First-principles data

[r2SCAN] SrMnRhO6 (P312): magnitude of the O quadrupole coupling constant = 3.20 MHz, highest O NQR frequency = 0.899 MHz
[r2SCAN] Sr2Pt4Ga3Ge (P-4m2): magnitude of the Ge quadrupole coupling constant = 21.2 MHz, highest Ge NQR frequency = 3.53 MHz
[r2SCAN] LaNi4Ge2 (I4/mcm): magnitude of the Ni quadrupole coupling constant = 9.90 MHz, highest Ni NQR frequency = 5.04 MHz, EFG Vzz (Ge) = 4.27 ×10²¹ V/m², asymmetry parameter of the electric field gradient at Ge = 0.44, magnitude of the Ge quadrupole coupling constant = 20.2 MHz, highest Ge NQR frequency = 3.32 MHz
[r2SCAN] Rb2BiF6 (P21/c): magnitude of the Bi quadrupole coupling constant = 43.7 MHz, highest Bi NQR frequency = 7.03 MHz
[r2SCAN] Sc3RuRh2Al3 (P-62m): magnitude of the Al quadrupole coupling constant = 5.17 MHz, highest Al NQR frequency = 1.46 MHz
[r2SCAN+rVV10] Na2Ca2US6 (C2/m): magnitude of the Ca quadrupole coupling constant = 1.11 MHz, highest Ca NQR frequency = 0.236 MHz, EFG Vzz (U) = 5.64 ×10²¹ V/m², asymmetry parameter of the electric field gradient at U = 0.16
[r2SCAN] Ru2ZrAl (P4/mmm): magnitude of the Zr quadrupole coupling constant = 5.93 MHz, highest Zr NQR frequency = 1.78 MHz, EFG Vzz (Al) = -1.03 ×10²¹ V/m², asymmetry parameter of the electric field gradient at Al = 0.00, magnitude of the Al quadrupole coupling constant = 3.64 MHz, highest Al NQR frequency = 1.09 MHz
[r2SCAN] Sc2Ti2Sn2N (I4/mmm): magnitude of the N quadrupole coupling constant = 0.800 MHz, highest N NQR frequency = 0.622 MHz
[r2SCAN] BaAg5In2 (Immm): magnitude of the In quadrupole coupling constant = 224 MHz, highest In NQR frequency = 36.6 MHz
[r2SCAN] Li2CoCrS4 (C2/m): magnitude of the Co quadrupole coupling constant = 12.3 MHz, highest Co NQR frequency = 2.61 MHz, EFG Vzz (Cr) = -0.97 ×10²¹ V/m², asymmetry parameter of the electric field gradient at Cr = 0.41, magnitude of the Cr quadrupole coupling constant = 3.53 MHz, highest Cr NQR frequency = 1.81 MHz
[r2SCAN] Hf2NbMn8Al (P3m1): magnitude of the Al quadrupole coupling constant = 3.16 MHz, highest Al NQR frequency = 0.841 MHz
[r2SCAN] Hf3Zr2Mn (Cmmm): magnitude of the Mn quadrupole coupling constant = 22.5 MHz, highest Mn NQR frequency = 6.73 MHz
[r2SCAN] Ca2RuIrGe2 (Ibam): magnitude of the Ru quadrupole coupling constant = 77.9 MHz, highest Ru NQR frequency = 21.3 MHz, EFG Vzz (Ge) = -3.21 ×10²¹ V/m², asymmetry parameter of the electric field gradient at Ge = 0.73, magnitude of the Ge quadrupole coupling constant = 15.2 MHz, highest Ge NQR frequency = 2.42 MHz
[r2SCAN] Zr3NbAl2 (P-3m1): magnitude of the Al quadrupole coupling constant = 1.58 MHz, highest Al NQR frequency = 0.475 MHz
[r2SCAN] Ag4Ga2Al (P-1): magnitude of the Al quadrupole coupling constant = 4.09 MHz, highest Al NQR frequency = 1.11 MHz
[r2SCAN] Sr2ZnGa7 (P-4m2): magnitude of the Zn quadrupole coupling constant = 13.0 MHz, highest Zn NQR frequency = 3.90 MHz